Within DFT-r2SCAN, tetragonal WVNb2 in No. 123 is found to have a principal component of the electric field gradient at the niobium site of -5.91 ×10²¹ V/m², an electric field gradient asymmetry η at the niobium nucleus of 0.49, a magnitude of e²qQ/h at the Nb site of 45.7 MHz, a highest nuclear quadrupole resonance frequency of niobium of 7.47 MHz, a principal component of the electric field gradient at the vanadium site of 0.63 ×10²¹ V/m² and an electric field gradient asymmetry η at the vanadium nucleus of 0.08.

Ra2SrRuO6 in Fm-3m was studied in DFT-r2SCAN, where its principal component of the electric field gradient at the radium site equals -3.33 ×10²¹ V/m², its electric field gradient asymmetry η at the radium nucleus equals 0.00, its principal component of the electric field gradient at the strontium site equals -0.81 ×10²¹ V/m², its electric field gradient asymmetry η at the strontium nucleus equals 0.00, its magnitude of e²qQ/h at the Sr site equals 5.95 MHz and its highest nuclear quadrupole resonance frequency of strontium equals 0.992 MHz.